Simulation summary

| Formula | Symmetry | System | Theory | Result |
|---|---|---|---|---|
| ordered TiMoS2.5Te1.5 | P3m1 | Va(S) (q = 0) defect (site 4 of 5), 36-atom cell | rVV10 | average DOS within approximately ±0.4 eV of the Fermi level 0.605 states/eV per atom |
| Ta2W4Mo | R-3m | - | GGA-PBEsol | average DOS within approximately ±0.4 eV of the Fermi level 0.411 states/eV per atom |
| η2-AlCu | C2/m | Ga(Cu) defect (site 2 of 3), 20% Ga | DFT-LDA | average DOS within approximately ±0.4 eV of the Fermi level 0.291 states/eV per atom |
| Mg2RhNiSb2 | C2/c | - | GGA-PBEsol | average DOS within approximately ±0.4 eV of the Fermi level 0.565 states/eV per atom |
| Ru2Ni | Cmcm | Au substituting for Ni, 1 in 12 | HSEsol | average DOS within approximately ±0.4 eV of the Fermi level 0.826 states/eV per atom |
| La2Zn3Ge | Pmm2 | Hg(Zn) defect (next to 2 Ge and 1 Zn), 1 in 12 | DFT-LDA | average DOS within approximately ±0.4 eV of the Fermi level 0.810 states/eV per atom |
| Mg6CuGaO8 | P4/mmm | Va(Mg) (q = 0) defect (site 1 of 3), 32-atom cell | DFT-LDA | average DOS within approximately ±0.4 eV of the Fermi level 0.141 states/eV per atom |
| YCu4Ga6 | P-6m2 | Si(Ga) defect (12-fold site), 16.7% Si | HSE | average DOS within approximately ±0.4 eV of the Fermi level 0.257 states/eV per atom |
| Sc3Ru3ZnGa8 | R3m | middle pair | HSE | average DOS within approximately ±0.4 eV of the Fermi level 0.293 states/eV per atom |
| ZrPdZn11 | P-1 | Va(Zn) (q = 0) defect (next to 10 Zn), 26-atom cell | HSE | average DOS within approximately ±0.4 eV of the Fermi level 0.302 states/eV per atom |
| Co3Si | Fm-3m | Ge(Si) defect, 1 in 8 | GGA-PBEsol | average DOS within approximately ±0.4 eV of the Fermi level 1.277 states/eV per atom; spin polarisation near the Fermi level -65.19 %; total spin moment per cell 29.5 μ_B; maximum site-projected spin moment 1.442 μ_B |
| ZrSnS3Te | Cm | - | r2SCAN+D3(BJ) | average DOS within approximately ±0.4 eV of the Fermi level 0.151 states/eV per atom |